First-principles data

r2SCAN predicts that Mg6CuAu5 (Cmmm) has a ħω_p (intraband, unscreened) of 8.00 eV, an unscreened plasma energy (minimum over polarisation directions) of 7.73 eV, a position of the lowest plasmon resonance of 7.84 eV, a plasmonic quality factor −ε_1/ε_2 at 633 nm of 2.0, a solar energy absorption of an opaque layer of 15 % and a fraction of daylight transmitted by a 10-nm-thick film of 23 %.